{"formula": "TiSiO4", "sg": "P2", "xc": "DFT-PBEsol", "formation enthalpy [eV per atom]": -2.9}
{"formula": "HfZrCl6", "sg": "P312", "xc": "PBE+D3(BJ)", "formation enthalpy [eV per atom]": -1.8}
{"formula": "Sn2CuAg5", "sg": "Pmm2", "xc": "DFT-PBE", "remark": "doubtful: it includes the strain energy of another functional's geometry", "formation enthalpy [eV per atom]": 0.1}
{"formula": "ordered In0.5Ga0.5As0.5P0.5", "sg": "Pmm2", "xc": "DFT-PBE", "remark": "doubtful: it includes the strain energy of another functional's geometry", "formation enthalpy [eV per atom]": -0.3}
{"formula": "ordered Hg0.5Zn0.5Se", "sg": "P3m1", "xc": "PET-OMat-S (machine-learned potential)", "formation enthalpy [eV per atom]": -0.4}
{"formula": "lutetium tantalate", "sg": "P21", "xc": "AM05", "remark": "doubtful: it includes the strain energy of another functional's geometry", "formation enthalpy [eV per atom]": -3.2}
{"formula": "NbTi4N5", "sg": "I4/mmm", "xc": "optB88-vdW", "remark": "doubtful: it includes the strain energy of another functional's geometry", "formation enthalpy [eV per atom]": -1.9}
{"formula": "BiSbS3", "sg": "C2/m", "xc": "PBE+D3(BJ)", "formation enthalpy [eV per atom]": -0.4}
{"formula": "Sn3ZnO4", "sg": "P4mm", "xc": "DFT (r2SCAN)", "remark": "doubtful: it includes the strain energy of another functional's geometry", "formation enthalpy [eV per atom]": -1.3}
{"formula": "Cd2AsCl", "sg": "P-6m2", "xc": "revTPSS", "remark": "doubtful: it includes the strain energy of another functional's geometry", "formation enthalpy [eV per atom]": -0.2}
{"formula": "ZnPbSSe", "sg": "P4/mmm", "xc": "DFT (r2SCAN)", "formation enthalpy [eV per atom]": -0.5}
{"formula": "Al7YN8", "sg": "Cmmm", "xc": "SevenNet-0 (machine-learned potential)", "formation enthalpy [eV per atom]": -1.2}
{"formula": "CuMn3P4O16", "sg": "Pm", "xc": "PBE+U", "formation enthalpy [eV per atom]": -2.3}
{"formula": "ZrSSe", "case": "atomically thin sheet", "xc": "MS2", "formation enthalpy [eV per atom]": -1.6}
{"formula": "Al4N3P", "sg": "P-43m", "xc": "DFT-PBEsol", "formation enthalpy [eV per atom]": -1.0}
{"formula": "ordered Mg0.5Hg0.5Se", "sg": "P-4m2", "xc": "PET-OMAD-S (machine-learned potential)", "formation enthalpy [eV per atom]": -0.7}
{"formula": "BaCaTi2O6", "sg": "Pmm2", "xc": "r2SCAN+rVV10", "remark": "doubtful: it includes the strain energy of another functional's geometry", "formation enthalpy [eV per atom]": -3.5}
{"formula": "RhAl2Ni", "sg": "P3m1", "xc": "PET-OMat-S (machine-learned potential)", "formation enthalpy [eV per atom]": -0.3}
{"formula": "ordered Sn0.2Ge0.8Se", "sg": "I4/mmm", "xc": "MACE-MPA-0 (machine-learned potential)", "formation enthalpy [eV per atom]": -0.2}
{"formula": "Sr2CaTi2O7", "sg": "I4mm", "xc": "DFT (r2SCAN)", "remark": "doubtful: it includes the strain energy of another functional's geometry", "formation enthalpy [eV per atom]": -3.4}
{"formula": "ordered NbSnS2.5Se1.5", "sg": "Cm", "xc": "PET-OMat-S (machine-learned potential)", "remark": "doubtful: it includes the strain energy of another functional's geometry", "formation enthalpy [eV per atom]": -0.6}
{"formula": "ordered GaP0.4As0.4Sb0.2", "sg": "I-4m2", "xc": "DFT-PBE", "formation enthalpy [eV per atom]": -0.3}
{"formula": "GaV2O4", "sg": "Fd-3m", "xc": "DFT-PBEsol", "remark": "doubtful: it includes the strain energy of another functional's geometry", "formation enthalpy [eV per atom]": -2.1}
{"formula": "AlGa6Sb7", "sg": "Imm2", "xc": "DFT-PBEsol", "formation enthalpy [eV per atom]": -0.1}
{"formula": "In2GaSb2Bi", "sg": "Cm", "xc": "DFT-PBE", "formation enthalpy [eV per atom]": -0.1}
{"formula": "GaB2N2As", "sg": "P3m1", "xc": "DFT-PBEsol", "formation enthalpy [eV per atom]": -0.1}
{"formula": "B2Al4N3Sb3", "sg": "P3m1", "xc": "DFT (r2SCAN)", "remark": "doubtful: it includes the strain energy of another functional's geometry", "formation enthalpy [eV per atom]": 0.0}
{"formula": "TaZrHfN3", "sg": "P3m1", "xc": "PET-OMat-S (machine-learned potential)", "formation enthalpy [eV per atom]": -1.5}
{"formula": "cubic germanium selenide", "experiment": "GeSe (Pnma): formation enthalpy -50.3 kJ/mol (298.15 K, fluorine combustion calorimetry)", "xc": "DFT-PBE", "formation enthalpy [eV per atom]": -0.2}
{"formula": "ordered Sn0.5Si0.5C", "sg": "R3m", "xc": "DFT-PBEsol", "formation enthalpy [eV per atom]": 0.4}
{"formula": "NiTi7Si8", "sg": "Pm", "xc": "MACE-MPA-0 (machine-learned potential)", "formation enthalpy [eV per atom]": -0.7}
{"formula": "In2ZnS2Se2", "sg": "Cmm2", "xc": "SevenNet-0+D3(BJ) (machine-learned potential)", "formation enthalpy [eV per atom]": -0.6}